DFT results

With PBE0-D3(BJ)/SMD//B3LYP-D4, we obtain for aqueous Si–Si hydrolysis of the silicon model cluster Si(SiH$_3$)F$_2$–SiH$_3$ (pure water, 6 explicit water molecules added, via the associative pathway) (remark: this method missed its lab check) a Gibbs energy barrier at 25 °C (largest rise from the reactants or any minimum reached first) of 61.8 kJ/mol and a log10 of the Eyring rate per bond in s⁻¹ (25 °C, in pure water) of 2.0.
With PBE0-D3(BJ)/SMD//B3LYP-D4, we obtain for the wet-etch step in which aqueous F⁻ breaks the Al-N bond of the AlN cluster model Al(NH$_2$)$_2$(NH$_3$)-NHAl(NH$_2$)$_2$(NH$_3$) (3 added explicit waters, c(etchant) = 1 mol/L, via initial addition of the new group to the metal) (remark: this method missed its lab check; the metal has fewer neighbors than in many solids, so may react far more easily than its film; the metal may hold too few waters; ωB97M-V's barriers on metals are below measured ones; forms with a further bridge, which can be much lower, were left out) a Gibbs energy barrier at 25 °C (largest rise from the reactants or any minimum reached first) of 62.3 kJ/mol and a log10 of the Eyring rate per bond in s⁻¹ (25 °C, 1 mol/L of etchant) of 1.9.
Calculations on neutral hydrolysis of the Si–O bond in the Sn silicate model cluster Si(OH)$_3$-OSn(OH)$_3$ in water (pure water, 3 explicit water molecules added, via the associative pathway) with ωB97M-V/SMD//B3LYP-D4 (remark: this method missed its lab check; the metal has fewer neighbors than in many solids, so may react far more easily than its film; the metal may hold too few waters; forms with a further bridge, which can be much lower, were left out) yield a Gibbs energy barrier at 25 °C (largest rise from the reactants or any minimum reached first) of 58.4 kJ/mol and a log10 of the Eyring rate per bond in s⁻¹ (25 °C, in pure water) of 2.6.
With LC-ωPBE-D3(BJ)/SMD//B3LYP-D4, we obtain for the wet step in which aqueous OH⁻ breaks the Sn-O bond of Sn(CH$_3$)$_2$(OH)-OSn(OH)$_2$CH$_3$ (tin-oxo resist cluster model) (microsolvated by 3 additional H2O, c(etchant) = 1 mol/L, bond hydrolysis) (remark: this method missed its lab check; rough, as its top isn't a saddle; the metal has fewer neighbors than in many solids, so may react far more easily than its film; the metal may hold too few waters; ωB97M-V's barriers on metals are below measured ones; forms with a further bridge, which can be much lower, were left out) a Gibbs energy barrier at 25 °C (largest rise from the reactants or any minimum reached first) of 13.9 kJ/mol and a log10 of the Eyring rate per bond in s⁻¹ (25 °C, 1 mol/L of etchant) of 10.4.
With LC-ωPBE-D3(BJ)/SMD//B3LYP-D4, we obtain for H$_2$PO$_4$⁻-induced splitting of the B–O bond in the borosilicate glass model BF$_2$-OSi(OH)$_3$ under aqueous conditions (3 additional explicit H₂O, etchant at 1 mol L⁻¹, associative reaction path) (remark: this method missed its lab check; rough, as its top isn't a saddle) a Gibbs energy barrier at 25 °C (largest rise from the reactants or any minimum reached first) of 77.9 kJ/mol and a log10 of the Eyring rate per bond in s⁻¹ (25 °C, 1 mol/L of etchant) of -0.9.
With PBE0-D3(BJ)/SMD//B3LYP-D4, we obtain for the aqueous cleavage of the Si-Ge bond of Si(OH)2-Ge on an edge of a ten-atom cage cut from silicon and capped with H, as on a (100) face, with Si elsewhere (a cluster model of SiGe) by HF (3 further explicit waters, etchant at 1 mol/L, associative path) (remark: this method missed its lab check; ωB97M-V's barriers for Ge and SiGe are far above those from measured etch rates) a Gibbs energy barrier at 25 °C (largest rise from the reactants or any minimum reached first) of 53.4 kJ/mol and a log10 of the Eyring rate per bond in s⁻¹ (25 °C, 1 mol/L of etchant) of 3.4.
With LC-ωPBE-D3(BJ)/SMD//B3LYP-D4, we obtain for aqueous-phase Ge–H bond breaking by the NH$_2$O⁻ ion in GeH(GeH$_3$)$_2$-H (a molecular model of germanium) (3 additional explicit H₂O, etchant at 1 mol L⁻¹, associative reaction path) (remark: this method missed its lab check; ωB97M-V's barriers for Ge and SiGe are far above those from measured etch rates) a Gibbs energy barrier at 25 °C (largest rise from the reactants or any minimum reached first) of 125.3 kJ/mol and a log10 of the Eyring rate per bond in s⁻¹ (25 °C, 1 mol/L of etchant) of -9.2.
Calculations on the aqueous cleavage of the Ge-Ge bond of Ge(GeH3)(OH)2-GeH3 (a cluster model of germanium) by HF (6 further explicit waters, etchant at 1 mol/L, an alternative to the lowest path found, direct path with no adduct) with ωB97M-V/SMD//B3LYP-D4 (remark: this method missed its lab check; ωB97M-V's barriers for Ge and SiGe are far above those from measured etch rates) yield a Gibbs energy barrier at 25 °C (largest rise from the reactants or any minimum reached first) of 127.2 kJ/mol.
With ωB97M-V/C-PCM//B3LYP-D4, we obtain for the aqueous cleavage of the Si-O bond of Si(CH3)F2-OSiH3 (a cluster model of a low-k organosilicate) by HF with H3O⁺ (3 further explicit waters, etchant at 1 mol/L, its parts already together, an alternative to the lowest path found, associative path) (remark: this method missed its lab check) a Gibbs energy barrier at 25 °C (largest rise from the reactants or any minimum reached first) of 87.3 kJ/mol.
With ωB97M-V/C-PCM//B3LYP-D4, we obtain for aqueous-phase scission of the silicon–nitrogen bond in SiF$_3$-NHCH$_3$ (a molecular model for SiCN) by HF (3 additional explicit H₂O, etchant at 1 mol L⁻¹, associative reaction path) (remark: this method missed its lab check; ωB97M-V's Si-N barriers are far below those from measured etch rates) a Gibbs energy barrier at 25 °C (largest rise from the reactants or any minimum reached first) of 81.8 kJ/mol and a log10 of the Eyring rate per bond in s⁻¹ (25 °C, 1 mol/L of etchant) of -1.5.
With ωB97M-V/C-PCM//B3LYP-D4, we obtain for the aqueous cleavage of the Si-O bond of Si(OH)F2-OSiH3 (a cluster model of SiO2) by water (1 further explicit water, in pure water, an alternative to the lowest path found, associative path) (remark: this method missed its lab check) a Gibbs energy barrier at 25 °C (largest rise from the reactants or any minimum reached first) of 73.5 kJ/mol.
Calculations on In-P bond breaking by acid hydrolysis (H$_3$O⁺, aqueous) in the InCl$_2$(H$_2$O)-PH$_2$ cluster model of InP (microsolvated by 3 additional H2O, c(etchant) = 1 mol/L, bond hydrolysis) with ωB97M-V/SMD//B3LYP-D4 (remark: this method missed its lab check; the metal has fewer neighbors than in many solids, so may react far more easily than its film; the metal may hold too few waters; ωB97M-V's barriers on metals are below measured ones) yield a Gibbs energy barrier at 25 °C (largest rise from the reactants or any minimum reached first) of 67.0 kJ/mol and a log10 of the Eyring rate per bond in s⁻¹ (25 °C, 1 mol/L of etchant) of 1.1.
Calculations on water-induced splitting of the B(OH)$_2$-OSi(OH)$_3$ cluster (borosilicate glass model) at its B-O linkage in aqueous medium (no extra explicit H2O, [etchant] = 1 M, direct route, no adduct) with PBE0-D3(BJ)/SMD//B3LYP-D4 (remark: this method missed its lab check) yield a Gibbs energy barrier at 25 °C (largest rise from the reactants or any minimum reached first) of 139.7 kJ/mol and a log10 of the Eyring rate per bond in s⁻¹ (25 °C, in pure water) of -11.7.
With PBE0-D3(BJ)/SMD//B3LYP-D4, we obtain for Si-Ge oxidation in SiH$_2$(OH)-GeH$_3$ (cluster model for SiGe) by peroxyethanoic acid with added HF, aqueous (3 more H2O in the explicit shell, preassociated etchant at 1 mol/L, alternative to the lowest route, oxidation via several elementary steps) (remark: this method missed its lab check; ωB97M-V's barriers for Ge and SiGe are far above those from measured etch rates) a Gibbs energy barrier at 25 °C (largest rise from the reactants or any minimum reached first) of 80.3 kJ/mol.
With PBE0-D3(BJ)/SMD//B3LYP-D4, we obtain for the aqueous cleavage of the Sn-O bond of Sn(OH)3-OSn(OH)2CH3 (a cluster model of a tin-oxo resist) by HF (3 further explicit waters, etchant at 1 mol/L, an alternative to the lowest path found, a path on which the metal first binds the new group) (remark: this method missed its lab check; the metal has fewer neighbors than in many solids, so may react far more easily than its film; the metal may hold too few waters; ωB97M-V's barriers on metals are below measured ones; forms with a further bridge, which can be much lower, were left out) a Gibbs energy barrier at 25 °C (largest rise from the reactants or any minimum reached first) of 33.4 kJ/mol.
With PBE0-D3(BJ)/SMD//B3LYP-D4, we obtain for the breaking of the Si-O bond of Si(OH)$_3$-OH by acid hydrolysis with H$_3$O⁺ as the aqueous etchant (etchant 1 mol dm⁻³, 1 additional explicit solvent water, associative mechanism) (remark: this method missed its lab check; with so few waters the barrier may be far off) a Gibbs energy barrier at 25 °C (largest rise from the reactants or any minimum reached first) of 60.5 kJ/mol and a log10 of the Eyring rate per bond in s⁻¹ (25 °C, 1 mol/L of etchant) of 2.2.
With LC-ωPBE-D3(BJ)/SMD//B3LYP-D4, we obtain for the cleavage of the Hf–O bond by H$_2$O$_2$ (O–O bond retained) in water for the Hf(OH)F$_2$-OHf(OH)$_3$ cluster model of HfO$_2$ (3 added explicit waters, c(etchant) = 1 mol/L, via initial addition of the new group to the metal) (remark: this method missed its lab check; the metal has fewer neighbors than in many solids, so may react far more easily than its film; the metal may hold too few waters; ωB97M-V's barriers on metals are below measured ones; forms with a further bridge, which can be much lower, were left out) a Gibbs energy barrier at 25 °C (largest rise from the reactants or any minimum reached first) of 67.8 kJ/mol and a log10 of the Eyring rate per bond in s⁻¹ (25 °C, 1 mol/L of etchant) of 0.9.
Calculations on aqueous-phase scission of the yttrium–oxygen bond in YCl$_2$(H$_2$O)-OY(OH)$_2$(H$_2$O) (a molecular model for Y$_2$O$_3$) by H$_3$PO$_4$ (3 added explicit waters, c(etchant) = 1 mol/L, via initial addition of the new group to the metal) with ωB97M-V/C-PCM//B3LYP-D4 (remark: this method missed its lab check; the metal has fewer neighbors than in many solids, so may react far more easily than its film; the metal may hold too few waters; ωB97M-V's barriers on metals are below measured ones; forms with a further bridge, which can be much lower, were left out) yield a Gibbs energy barrier at 25 °C (largest rise from the reactants or any minimum reached first) of 74.7 kJ/mol and a log10 of the Eyring rate per bond in s⁻¹ (25 °C, 1 mol/L of etchant) of -0.3.
With r²SCAN-D4/SMD//B3LYP-D4, we obtain for the aqueous oxidation of the Ge-Ge bond of GeH(GeH3)(OH)-GeH3 (a cluster model of germanium) by peracetic acid with HF (3 further explicit waters, etchant at 1 mol/L, its parts already together, multistep oxidation) (remark: this method missed its lab check; B3LYP-D4 and ωB97M-V disagree, so the saddle may be misplaced; ωB97M-V's barriers for Ge and SiGe are far above those from measured etch rates) a Gibbs energy barrier at 25 °C (largest rise from the reactants or any minimum reached first) of 59.0 kJ/mol and a log10 of the Eyring rate per bond in s⁻¹ (25 °C, 1 mol/L of preassociated etchant) of 2.5.
With ωB97M-V/SMD//B3LYP-D4, we obtain for the aqueous cleavage of the Ga-O bond of Ga(OH)2(H2O)-OIn(OH)2(H2O) (a cluster model of an oxide of In, Ga, Zn or Sn, such as IGZO or ITO) by HF2⁻ (alternative path (not the lowest found) with the incoming ligand adding to the metal first, 3 extra explicit waters, 1 M etchant) (remark: this method missed its lab check; the metal has fewer neighbors than in many solids, so may react far more easily than its film; the metal may hold too few waters; ωB97M-V's barriers on metals are below measured ones; forms with a further bridge, which can be much lower, were left out) a Gibbs energy barrier at 25 °C (largest rise from the reactants or any minimum reached first) of 40.0 kJ/mol.
With r²SCAN-D4/SMD//B3LYP-D4, we obtain for NH$_3$-mediated hydrolytic B-O cleavage of B(OH)F-OSi(OH)$_3$ (a cluster representing borosilicate glass) in water (3 additional explicit H₂O, etchant at 1 mol L⁻¹, associative reaction path) (remark: this method missed its lab check) a Gibbs energy barrier at 25 °C (largest rise from the reactants or any minimum reached first) of 48.2 kJ/mol and a log10 of the Eyring rate per bond in s⁻¹ (25 °C, 1 mol/L of etchant) of 4.4.
Calculations on Sn–O bond cleavage in Sn(OH)-OSnOH (a cluster model of SnO) by HF$_2$⁻ in aqueous solution (3 added explicit waters, c(etchant) = 1 mol/L, via initial addition of the new group to the metal) with ωB97M-V/C-PCM//B3LYP-D4 (remark: this method missed its lab check; rough, as its top isn't a saddle; the metal has fewer neighbors than in many solids, so may react far more easily than its film; the metal may hold too few waters; ωB97M-V's barriers on metals are below measured ones; forms with a further bridge, which can be much lower, were left out) yield a Gibbs energy barrier at 25 °C (largest rise from the reactants or any minimum reached first) of 36.8 kJ/mol and a log10 of the Eyring rate per bond in s⁻¹ (25 °C, 1 mol/L of etchant) of 6.4.
With ωB97M-V/SMD//B3LYP-D4, we obtain for the aqueous oxidation of the SiH$_2$-Si back bond at an edge site of an H-capped Si10 cluster modelling silicon (100), by H$_2$O$_2$ with F⁻ (3 extra explicit H2O, preassociated etchant at 1 mol/L, multistep oxidation) (remark: this method missed its lab check) a Gibbs energy barrier at 25 °C (largest rise from the reactants or any minimum reached first) of 97.9 kJ/mol and a log10 of the Eyring rate per bond in s⁻¹ (25 °C, 1 mol/L of preassociated etchant) of -4.4.
With LC-ωPBE-D3(BJ)/SMD//B3LYP-D4, we obtain for In–N bond rupture by aqueous HF$_2$⁻ attack on the [In(OH)$_3$–NH$_2$]⁻ cluster used to model InN in alkali (alternative path (not the lowest found) with the incoming ligand adding to the metal first, 3 extra explicit waters, 1 M etchant) (remark: this method missed its lab check; continuum solvation is poor at so high a charge; the metal has fewer neighbors than in many solids, so may react far more easily than its film; the metal may hold too few waters; ωB97M-V's barriers on metals are below measured ones) a Gibbs energy barrier at 25 °C (largest rise from the reactants or any minimum reached first) of 39.6 kJ/mol.